Ba2ZrTiO6 [P4/mmm], -0.75% biaxial strain in the (001) plane | DFT-PBE | energy relative to the unstrained cell: 1.775 meV/atom | mean in-plane stress, positive in tension: -2.534 GPa
Si3As4 [P31c], -2.4% biaxial strain in the (0001) plane | PET-MAD-S 1.6+D3(BJ) (machine-learned potential) | energy relative to the unstrained cell: 9.673 meV/atom | mean in-plane stress, positive in tension: -2.886 GPa
Pt₂Ni₂GeSi₃ [Pm], under biaxial strain of +1.6% in the (001) plane, other dimensions fixed | SevenNet-0 (machine-learned potential) | energy relative to the unstrained cell: 7.374 meV/atom | mean in-plane stress, positive in tension: 4.993 GPa
Co2PtNiSi4 [Pm], -3% biaxial strain in the (001) plane, other dimensions held | GFN1-xTB (tight binding) (remark: doubtful: it relaxed to a cell whose proportions differ from the given one's by over 8%) | energy relative to the unstrained cell: 28.85 meV/atom | mean in-plane stress, positive in tension: -12.29 GPa
Ba₂TiSnO₆ [Fm-3m], under biaxial strain of +1.6% in the (001) plane, other dimensions fixed | DFT-PBE | energy relative to the unstrained cell: 7.272 meV/atom | mean in-plane stress, positive in tension: 4.974 GPa
InGaAlAs₃ [Imm2], -1.5% strain applied along the [010] axis | DFT-PBE | energy relative to the unstrained cell: 1.731 meV/atom | uniaxial stress, positive in tension: -1.405 GPa
AgCu2Sn [Pm], +2.4% uniaxial strain along [001] | DFT-PBE (remark: doubtful) | energy relative to the unstrained cell: 1.005 meV/atom
GePtS₂Se₂ [P3m1], under biaxial strain of +3% in the (0001) plane, other dimensions fixed | PBE+D3(BJ) | energy relative to the unstrained cell: 19.63 meV/atom | mean in-plane stress, positive in tension: 5.117 GPa
Ga₂S₂Te [I4₁md], biaxially strained by +2.4% in the (001) plane | SevenNet-l3i5 (machine-learned potential) | energy relative to the unstrained cell: 4.808 meV/atom | mean in-plane stress, positive in tension: 1.149 GPa
Hf₂TiNbN₄ [R3m], biaxially strained by -1% in the (0001) plane | PET-OMAD-S (machine-learned potential) | energy relative to the unstrained cell: 2.487 meV/atom | mean in-plane stress, positive in tension: -3.781 GPa
W, biaxially strained by -3% in the (001) plane | GFN1-xTB (tight binding) | energy relative to the unstrained cell: 41.39 meV/atom | mean in-plane stress, positive in tension: -12.86 GPa
Sr₃Hf₂ZrO₉ [P4/mmm], under biaxial strain of +3% in the (001) plane, other dimensions fixed | DFT-r2SCAN | energy relative to the unstrained cell: 30.88 meV/atom | mean in-plane stress, positive in tension: 11.19 GPa
TiMo [Cmmm], +2% strain applied along the [001] axis | EAM (force field) (remark: doubtful: it relaxed to a cell whose proportions differ from the given one's by over 8%) | energy relative to the unstrained cell: 4.490 meV/atom | uniaxial stress, positive in tension: 4.351 GPa
GeSi₂ [C2/c], biaxially strained by -3.6% in the (001) plane | DFT (LDA) | energy relative to the unstrained cell: 38.80 meV/atom | mean in-plane stress, positive in tension: -9.032 GPa
rock-salt ZnO [Fm-3m], +4.5% biaxial strain in the (001) plane, other dimensions held | DFT (LDA) | energy relative to the unstrained cell: 48.37 meV/atom | mean in-plane stress, positive in tension: 16.15 GPa
wurtzite BN, under biaxial strain of +1.5% in the (10-10) plane, other dimensions fixed | DFT-PBEsol | energy relative to the unstrained cell: 8.347 meV/atom | mean in-plane stress, positive in tension: 14.85 GPa
Cd₂ZnSeTe₂ [Imm2], biaxially strained by +3% in the (100) plane | DFT-PBE | energy relative to the unstrained cell: 12.50 meV/atom | mean in-plane stress, positive in tension: 2.068 GPa
Sn3Ge2SiN8 [Pm], +2% biaxial strain in the (001) plane, other dimensions held | PET-OMat-S (machine-learned potential) | energy relative to the unstrained cell: 11.24 meV/atom | mean in-plane stress, positive in tension: 5.969 GPa
ordered PtGe₀.₅Si₀.₅ [Pmc2₁], biaxially strained by +2% in the (001) plane | PET-OMat-S (machine-learned potential) | energy relative to the unstrained cell: 5.316 meV/atom | mean in-plane stress, positive in tension: 2.532 GPa
Fe₃CoNi₂ [C2/m], ε = +2% along [001], all other strain components zero | EAM (force field) | energy relative to the unstrained cell: 3.165 meV/atom | uniaxial stress, positive in tension: 4.282 GPa
As2Se3, sheet, +2.4% uniaxial strain in its plane, at right angles to a shortest lattice vector, other dimensions held | DFT-PBE | energy relative to the unstrained cell: 1.088 meV/atom | uniaxial stress, positive in tension: 0.424 N/m
HfWO₅ [Cm], biaxially strained by +0.5% in the (100) plane | DFT-PBEsol | energy relative to the unstrained cell: 0.514 meV/atom | mean in-plane stress, positive in tension: 1.391 GPa
Hf3ZrO8 [P-42m], +2% uniaxial strain along [001], other dimensions held | PET-MAD-S 1.6 (machine-learned potential) | energy relative to the unstrained cell: 4.287 meV/atom | uniaxial stress, positive in tension: 5.814 GPa
cubic SrTiO₃, biaxially strained by -1.6% in the (001) plane | DFT (LDA) | energy relative to the unstrained cell: 8.695 meV/atom | mean in-plane stress, positive in tension: -7.487 GPa
Zr3TiPt4Si4 [Pm], +2% biaxial strain in the (001) plane | DFT-PBEsol | energy relative to the unstrained cell: 13.52 meV/atom | mean in-plane stress, positive in tension: 6.693 GPa
In₂GaAlN₄ [P3m1], -2.4% strain applied along the [0001] axis | PET-MAD-S 1.6+D3(BJ) (machine-learned potential) | energy relative to the unstrained cell: 6.327 meV/atom | uniaxial stress, positive in tension: -6.388 GPa
HfZr3Se8 [P-3m1], +1% biaxial strain in the (0001) plane | PBE+D3(BJ) | energy relative to the unstrained cell: 1.949 meV/atom | mean in-plane stress, positive in tension: 1.305 GPa
In₆As₃SbP₂ [P31m], ε = -3% along [0001], all other strain components zero | GFN1-xTB (tight binding) | energy relative to the unstrained cell: 8.179 meV/atom | uniaxial stress, positive in tension: -3.091 GPa
Pb₃Ti₂SnO₉ [Cm], biaxially strained by -0.75% in the (001) plane | MACE-MPA-0 (machine-learned potential) | energy relative to the unstrained cell: 0.872 meV/atom | mean in-plane stress, positive in tension: -1.283 GPa
CaH₂O₂ [P-3m1], under biaxial strain of +4.5% in the (0001) plane, other dimensions fixed | r²SCAN+D4 | energy relative to the unstrained cell: 16.72 meV/atom | mean in-plane stress, positive in tension: 5.694 GPa
AlB₃As₄ [P-43m], biaxially strained by -1.5% in the (001) plane | rSCAN (remark: doubtful: it includes the strain energy of another functional's geometry) | energy relative to the unstrained cell: 7.003 meV/atom
Ta₂O₅ [Cmmm], under biaxial strain of +2.4% in the (010) plane, other dimensions fixed | PET-MAD-S 1.6 (machine-learned potential) | energy relative to the unstrained cell: 26.51 meV/atom | mean in-plane stress, positive in tension: 12.05 GPa